r2SCAN gives Ca3Hg2 intermetallic [No. 127] a crystallographic density D_x of 5.74 g/cm3, a ΔE vs. competing phases of -1 meV atom⁻¹, an atomisation energy per atom of 1.95 eV per atom and a Fermi-level density of states of 0.73 per eV per atom.

r2SCAN+rVV10 gives double perovskite MgBa2TeO6 a crystallographic density D_x of 6.52 g/cm3, a ΔE vs. competing phases of -91 meV atom⁻¹ and an atomisation energy per atom of 5.19 eV per atom.

r2SCAN+rVV10 predicts that Ca5P8 [C2/m] has a crystallographic density D_x of 2.57 g/cm3 and an atomisation energy per atom of 4.11 eV per atom.

PBEsol gives sodium copper phosphide (Na3Cu3P2) [No. 166] a crystallographic density D_x of 3.70 g/cm3.

r2SCAN+rVV10 predicts that potassium selenide (K2Se3) [No. 36] has a crystallographic density D_x of 3.51 g/cm3, a ΔE vs. competing phases of -40 meV atom⁻¹ and an atomisation energy per atom of 2.95 eV per atom. When K2Se3 (Cmc21) is measured, the density is 3.31 g/cm³ (directly measured, not X-ray density).

r2SCAN gives YCuSn intermetallic [No. 186] a crystallographic density D_x of 6.98 g/cm3, a ΔE vs. competing phases of -73 meV atom⁻¹ and a Fermi-level density of states of 0.12 per eV per atom.

r2SCAN+rVV10 gives K3YBi2 intermetallic [No. 186] a crystallographic density D_x of 4.21 g/cm3, a ΔE vs. competing phases of 162 meV atom⁻¹ and an atomisation energy per atom of 2.59 eV per atom.

r2SCAN gives Zn2CsAsTe [No. 107] a crystallographic density D_x of 5.39 g/cm3, a ΔE vs. competing phases of 1 meV atom⁻¹ and an atomisation energy per atom of 2.41 eV per atom.

r2SCAN+rVV10 gives InAg2S2I [No. 36] a crystallographic density D_x of 5.35 g/cm3, a ΔE vs. competing phases of 24 meV atom⁻¹ and an atomisation energy per atom of 3.20 eV per atom.

r2SCAN predicts that ZnTc13Si21P [No. 2] has a crystallographic density D_x of 6.70 g/cm3, a ΔE vs. competing phases of 33 meV atom⁻¹ and an atomisation energy per atom of 5.65 eV per atom.

r2SCAN+rVV10 gives SnKCsClF3 [No. 11] a crystallographic density D_x of 3.85 g/cm3, a ΔE vs. competing phases of 63 meV atom⁻¹ and an atomisation energy per atom of 3.87 eV per atom.

r2SCAN gives Li3ThC3N9 [No. 166] a crystallographic density D_x of 3.39 g/cm3 and an atomisation energy per atom of 5.37 eV per atom.